| Crystal | Space group | Functional | Result | experiment |
|---|---|---|---|---|
| Al₂NP | P3m1 | PBE | second-order elastic constant C44 51.91 GPa; ν_VRH 0.282; Vickers hardness H_V from an empirical formula 8.571 GPa; longitudinal sound velocity v_l (polycrystalline) 8.329 km/s; transverse elastic wave velocity in the polycrystal 4.590 km/s; Θ_D (elastic) 614.2 K | - |
| fcc palladium | - | PBE | second-order elastic constant C44 63.56 GPa; ν_VRH 0.382; longitudinal sound velocity v_l (polycrystalline) 4.419 km/s; transverse elastic wave velocity in the polycrystal 1.935 km/s; Θ_D (elastic) 261.9 K | C44 71.37 GPa (single crystal, 293 K, ultrasonic), Poisson's ratio 0.39 (fcc), longitudinal speed of sound 4540 m/s (fcc, 293 K), transverse speed of sound 1.958 km/s (298 K, quasi-isotropic), Debye temperature 275 K (fcc, 298 K, calorimetric) |
| Li₂PdH₄ | I4/mmm | PET-OMAD-S (machine-learned potential) | second-order elastic constant C44 8.33 GPa; ν_VRH 0.312 | - |
| InAl₃O₆ | R3̄ | MACE-MPA-0+D3(BJ) (machine-learned potential) | second-order elastic constant C44 61.88 GPa | - |
| Zr₂NTe | P4/mmm | SevenNet-0 (machine-learned potential) | second-order elastic constant C44 40.26 GPa; ν_VRH 0.315; longitudinal sound velocity v_l (polycrystalline) 5.647 km/s; transverse elastic wave velocity in the polycrystal 2.932 km/s; Θ_D (elastic) 364.8 K | - |
| In₂NSb | P4̄m2 | PET-MAD-S 1.6 (machine-learned potential) | second-order elastic constant C44 25.09 GPa; ν_VRH 0.377; longitudinal sound velocity v_l (polycrystalline) 3.892 km/s; transverse elastic wave velocity in the polycrystal 1.732 km/s; Θ_D (elastic) 202.2 K | - |
| MgCdPbGeO₆ | R3 | PET-OMat-S (machine-learned potential) | second-order elastic constant C44 53.79 GPa; ν_VRH 0.302; longitudinal sound velocity v_l (polycrystalline) 5.572 km/s; transverse elastic wave velocity in the polycrystal 2.969 km/s; Θ_D (elastic) 430.3 K | - |
| Cs₂SnPbI₆ | P4/mmm | PET-MAD-S 1.6 (machine-learned potential) | second-order elastic constant C44 4.30 GPa | - |
| LiInO2 | P4/mmm | vdW-DF2 | second-order elastic constant C44 -8.84 GPa | - |
| ZnSnO3 | R32 | MACE-MPA-0 (machine-learned potential) | second-order elastic constant C44 46.29 GPa; ν_VRH 0.357; longitudinal sound velocity v_l (polycrystalline) 5.859 km/s; transverse elastic wave velocity in the polycrystal 2.765 km/s; Θ_D (elastic) 406.5 K | - |
| Ni₃AgIn₂ | I4mm | SevenNet-0 (machine-learned potential) | second-order elastic constant C44 13.86 GPa; ν_VRH 0.413; longitudinal sound velocity v_l (polycrystalline) 3.950 km/s; transverse elastic wave velocity in the polycrystal 1.520 km/s; Θ_D (elastic) 202.3 K | - |
| SnSi₅ | P3m1 | GFN1-xTB (tight binding) | second-order elastic constant C44 30.83 GPa; ν_VRH 0.289; Vickers hardness H_V from an empirical formula 5.630 GPa; longitudinal sound velocity v_l (polycrystalline) 6.403 km/s; transverse elastic wave velocity in the polycrystal 3.488 km/s; Θ_D (elastic) 405.0 K | - |